First-principles data

Crystal; Symmetry; Theory; Result
GaRh2Th; P6_3/mmc, No. 194; r²SCAN; "electrons per atom (filled shells, Ga 4s) 1.2; band centre from the Fermi level (filled shells, Ga 4s) -6.93 eV; electrons per atom (filled shells, Ga 4p) 2.0; band centre from the Fermi level (filled shells, Ga 4p) -3.14 eV"
wurtzite manganese monosulfide; -; r²SCAN; "electrons per atom (filled shells, Mn 3d) 5.3; band centre from the valence band top (filled shells, Mn 3d) -2.20 eV; electrons per atom (filled shells, S 3p) 5.1; band centre from the valence band top (filled shells, S 3p) -2.83 eV"
Bi2Sc5As; Pnma, No. 62; r²SCAN; "electrons per atom (filled shells, Sc 3d) 1.9; band centre from the Fermi level (filled shells, Sc 3d) -1.66 eV; electrons per atom (filled shells, Bi 6s) 1.6; band centre from the Fermi level (filled shells, Bi 6s) -11.67 eV; electrons per atom (filled shells, Bi 6p) 4.0; band centre from the Fermi level (filled shells, Bi 6p) -3.27 eV"
Pb3La5Se; P6_3/mcm, No. 193; r²SCAN; "electrons per atom (filled shells, Pb 6p) 3.0; band centre from the Fermi level (filled shells, Pb 6p) -1.48 eV; electrons per atom (filled shells, Se 4p) 4.4; band centre from the Fermi level (filled shells, Se 4p) -4.12 eV"